DFT results

With HSE06-D3(BJ)//r2SCAN+rVV10, we obtain for the etch step (*Si)3Si• + CCl4(g) → (*Si)3SiCl + CCl3(g) (the dangling bond taking Cl from CCl4) on Si(111) with a monolayer of H (one on each outermost Si atom) (lateral cell size: 1.15 nm²) (remark: this method missed its lab check on barriers; no saddle was found; semilocal DFT tends to lower or remove radicals' barriers; the barrier from the intact adsorbed state is unknown) an effective activation energy Ea,eff (largest rise from any state to any subsequent state, desorption included) of 0.33 eV.